Simulation summary

reaction Zn(N(CH3)2)(C2H5)* → Zn(N(CH3)2)* + C2H5* on W(110) by harmonic transition-state theory on optB88-vdW//rev-vdW-DF2 (remark: the same calculation in rev-vdW-DF2 missed its lab check on barriers) => log₁₀ of the forward rate constant kf (s⁻¹) at 200 °C 7.8, log₁₀ of the forward rate constant kf (s⁻¹) at 300 °C 8.4, log₁₀ of the forward rate constant kf (s⁻¹) at 400 °C 8.8, log10 of the reverse rate constant in s⁻¹ at 300 °C, per site at unit coverages 4.4, log10 of the reactive sticking coefficient at 300 °C 0.0
MoSi2(10-11) surface reaction CH3C(CH)(CH3)N* → CH3C(CH)CH3* + N* (hexagonal crystal structure, Si-terminated slab) by harmonic transition-state theory on rev-vdW-DF2 (remark: this method missed its lab check on barriers) => log₁₀ of the forward rate constant kf (s⁻¹) at 200 °C 4.7, log₁₀ of the forward rate constant kf (s⁻¹) at 300 °C 6.3, log₁₀ of the forward rate constant kf (s⁻¹) at 400 °C 7.4, log10 of the reverse rate constant in s⁻¹ at 300 °C, per site at unit coverages 8.6